Computed values

Ga2 Ge1 Pt2 Zn1 [No. 62]; DFT-r2SCAN; magnetic moment: 0.00 μB/atom